Computed values

Q: What does DFT-PBEsol give for a neutral bismuth monovacancy in a sheet of BiSbTe3 (20-atom cell, from the pure elements) (remark: doubtful: it includes the strain energy of another functional's geometry)?
A: The defect formation enthalpy ΔHf is 2.23 eV.

Q: What does DFT-PBE give for a neutral titanium monovacancy (site 1 of 3) in orthorhombic TaTi3Si4 [Pmmm] (32-atom cell, from the pure elements) (remark: doubtful: it includes the strain energy of another functional's geometry)?
A: The defect formation enthalpy ΔHf is 1.55 eV.

Q: What does DFT-PBE give for a neutral aluminum monovacancy in rhombohedral ordered InAl0.5Ga0.5O3 [R3] (40-atom cell, from the pure elements) (remark: doubtful: it includes the strain energy of another functional's geometry)?
A: The defect formation enthalpy ΔHf is 12.22 eV.

Task: estimate the PET-OMat-S (machine-learned potential) result for a neutral tin antisite on the titanium site in monoclinic TiSnSe2Te2 [Pm] (24-atom cell, from the pure elements) (remark: doubtful: it includes the strain energy of another functional's geometry).
Answer: defect formation enthalpy ΔHf 2.26 eV